r²SCAN predicts that an In atom (neighbours O at 2.08, 2.10, 2.11, 2.17, 2.24 and 2.31 Å; nearest metal Ga at 3.09 Å; 4.02 Å from the defect) at an O vacancy (charge +1; the missing O was bonded to 2 In and 1 Ga; nearest metals In at 2.1 Å, In at 2.2 Å, Ga at 3.0 Å, In at 3.2 Å and Ga at 3.5 Å) in InGaZnO4 (amorphous) (remark: a learned potential made the glass; it may ionize in a larger cell; this form is never the stable one in HSE06) has a s-channel spin population in the atom's projector augmented-wave sphere of 0.004 electrons, a spin-up minus spin-down p occupancy of the atom's PAW sphere of 0.002 electrons and a spin-up minus spin-down d occupation in the atom's PAW sphere of 0.001 electrons.